First-principles data

DFT-LDA run on polar orthorhombic (Pca21) Hf0.5Zr0.5O2 with Mg on 3.12% of the cation sites and compensating vacancies on 1.56% of the O sites, (001) film at -1% biaxial strain, one quasi-random Zr16Hf15MgO63 cell, single domain, axis 1 the long one and 3 along the polarization as counted from fluorite (remark: not checked against measurements) finished: piezoelectric modulus e33 = -1.15 C m⁻², piezoelectric modulus e31 = -0.59 C m⁻², piezoelectric modulus e32 = -1.49 C m⁻², piezoelectric modulus e15 = -0.04 C m⁻², piezoelectric modulus e24 = 0.83 C m⁻²